First-principles data

When CsBi2CuSe4 (001) (space group Cmc21) is calculated with r2SCAN+rVV10, the γ_surf is 0.37 J/m^2.
We ran DFT-r2SCAN on Ca3MgZrO6 (10-11) (space group R-3c) and found that its γ_surf is 0.97 J/m^2.
We ran r2SCAN+rVV10 on thorium nitride fluoride (0001) (space group R-3m) and found that its γ_surf is 0.42 J/m^2.
We ran DFT-r2SCAN on the (10-2) surface of Er4Mg3Si2 (space group P2/m) and found that its γ_surf is 1.10 J/m^2.
We ran DFT-r2SCAN on the (07-72) surface of Ti6TaRu7 (space group R-3) and found that its γ_surf is 2.93 J/m^2.
We ran r2SCAN+rVV10 on Li2Te·2H2O (110) (space group Cmmm) and found that its γ_surf is 0.35 J/m^2.
When the (10-11) surface of ScMoGe (space group P-62m) is calculated with DFT-r2SCAN (remark: perhaps lowered by a distortion), the γ_surf is 1.70 J/m^2.
When Ba3Y2MoO9 (103) (space group Immm) is calculated with DFT-r2SCAN, the γ_surf is 0.93 J/m^2.
We ran r2SCAN+rVV10 on ordered CuAlTe1.5S0.5 (101) (space group C2) and found that its γ_surf is 0.55 J/m^2.
We ran DFT-r2SCAN on B4O3N2 (001) (space group Cm) and found that its γ_surf is 0.06 J/m^2.
When Cs8PdI6 (100) (space group P4/mmm) is calculated with r2SCAN+rVV10 (remark: may be polar), the γ_surf is 0.21 J/m^2.
When ZrPt8Si4 (112) (space group I4/mmm) is calculated with DFT-r2SCAN, the γ_surf is 0.88 J/m^2.
When L10 MnGa (110) (space group P4/mmm) is calculated with DFT-r2SCAN, the γ_surf is 1.31 J/m^2.
When Zr2CuN (10-10) (space group P63/mmc) is calculated with DFT-r2SCAN, the γ_surf is 1.55 J/m^2.
When Zr2WOs3 (20-25) (space group R-3m) is calculated with DFT-r2SCAN, the γ_surf is 2.76 J/m^2.
When Ta4AlC3 MAX phase (10-12) is calculated with DFT-r2SCAN, the γ_surf is 2.44 J/m^2.